Computed values

| compound | space group | case | functional | remark | result |
|---|---|---|---|---|---|
| AuBaSbSe3 | P21/m, #11 | - | r²SCAN+rVV10 | - | quadrupole coupling size (Au) 113 MHz; highest NQR line (Au) 60.3 MHz |
| rock-salt manganese mononitride | Fm-3m, #225 | - | r²SCAN+SOC | - | orbital moments (spins along c, Mn) -0.002 μB; orbital moments (spins along c, N) 0.005 μB; orbital moments (spins along a, Mn) -0.006 μB |
| NZP-type BaZr4P6O24 | - | T/K = 300 | r²SCAN | - | frequency below which heat is carried in 100 nm grains (50%) 97 cm-1; frequency below which heat is carried in 100 nm grains (90%) 300 cm-1 |
| intermetallic CoRh3Pt | Cmcm, #63 | - | r²SCAN+SOC | - | magnetic anisotropy constant 1.11 MJ/m³; magnetic anisotropy energy 0.47 meV per magnetic atom |
| BaMo2O2(P2O7)2 | P21/c | at 300 K | r²SCAN+U | - | lattice thermal conductivity (a) 1.8 W/(m K); lattice thermal conductivity (b) 1.3 W/(m K); lattice thermal conductivity (c) 1.2 W/(m K) |
| manganese iron silicide (MnFeSi) | P3m1, #156 | - | r²SCAN+SOC | - | magnetic anisotropy constant -0.18 MJ/m³; magnetic anisotropy energy -0.024 meV per magnetic atom |
| PuAcN2Br | P21/m, #11 | - | r²SCAN shifted to the HSE06 gap | - | direct absorption at 589 nm 21 per μm |
| AuGeP2 | I-42d | - | r²SCAN | - | field gradient Vzz (Au) 8.04 ×10²¹ V/m²; field gradient's asymmetry (Au) 0.00; quadrupole coupling size (Au) 106 MHz; highest NQR line (Au) 53.2 MHz |
| a-Ga0.4O0.6 | - | Cu_Ga, ⟨…⟩ over sites | HSE | this method failed its lab check; a learned potential made the glass | effective correlation energy U (charge -1) 2.63 eV |
| Zn2K2Si8O19 | C2, #5 | T/K = 300 | r²SCAN | - | four phonon percent of heat carrying phonons scattering 12; tunnelling percent of conductivity 44 |
| silica (SiO2) | I-43m, #217 | T/K = 300 | r²SCAN | - | four phonon percent of heat carrying phonons scattering 15; tunnelling percent of conductivity 16 |
| Zr3Cu/silica interface | - | - | r²SCAN | a learned potential made the glass | unrelaxed work of separation 1.908 J/m² |
| pseudocubic Si3P4 | P-43m, #215 | - | r²SCAN+SOC | The undoped crystal's own electrons and holes change the coefficient by 10 μV/K or more up to 10¹⁸ per cm³ at 600 K and up to 10¹⁹ at 900 K, and the second set's often at heavier doping and lower temperature too. Those values hang on the gap, and on giving electrons and holes the same relaxation time. r2SCAN usually makes a gap too narrow. HSE06 gives these bands a gap of 1.02 eV | undoped Seebeck coefficient (300 K) 31 μV/K |
| intermetallic Sr3Ir2Ga2 | Pbcm, #57 | Ir-193 Mossbauer data | r²SCAN | - | quadrupole splitting (Ir) -4.42 mm/s; field gradient Vzz (Ir) -25.6 ×10²¹ V/m²; field gradient's asymmetry (Ir) 0.87 |
| C12H20N6O8S2Zn | C2/m, #12 | - | r²SCAN+rVV10 shifted to the HSE06 gap | - | calculated onset above band gap 0.06 eV |
| lanthanum gold antimonide (LaAuSb2) | P4/nmm, #129 | - | HSE06+SOC | - | undoped Seebeck coefficient with scattering by density of states (300 K) -29 μV/K; undoped Seebeck coefficient with scattering by density of states (600 K) -46 μV/K |
| lanthanum heptatantalate (LaTa7O19) | P-6c2, #188 | T/K = 300 | r²SCAN | - | four phonon percent of heat carrying phonons scattering 26 |
| Ba7ZrB6O18 | R-3, #148 | La_Ba, 3a site, fractional coordinates 0, 0, 0, growth limit where the defect forms most readily | r²SCAN with HSE06 band edges | further charges may be stable | formation energy with Fermi level in mid gap -0.77 eV |
| MnZr6Br12 | R-3 | - | r²SCAN+rVV10 | - | magnetic moment 0.00 μB per atom |
| magnesium manganese scandium sulfide (Mg2Mn3ScS8) | C2/m, #12 | V_Sc[0], scandium chemical potential at its upper limit | r²SCAN | ends as Mg on Sc's site, 4.4 Å from a vacancy of Mg | change of net moment -0.4 μB |
| intermetallic Zr3Mn2In | P4/mmm, #123 | - | r²SCAN | - | slowest magnon speed 19 km/s |
| intermetallic YAuGa5 | P4/mmm, #123 | Au-197 Mossbauer data | r²SCAN | - | quadrupole splitting (Au) 0.15 mm/s; field gradient Vzz (Au) 1.38 ×10²¹ V/m²; field gradient's asymmetry (Au) 0.00 |
| Ca2Sn | Pnma | N on Sn's site | DD-RSH-CAM | - | transition level above valence band (+1/0) 0.12 eV; transition level below conduction band (+1/0) 0.20 eV |
| intermetallic K4HgBi2 | R-3m, #166 | - | r²SCAN+rVV10 | - | field gradient Vzz (Hg) -58.7 ×10²¹ V/m²; field gradient's asymmetry (Hg) 0.00; quadrupole coupling size (Hg) 550 MHz; highest NQR line (Hg) 275 MHz |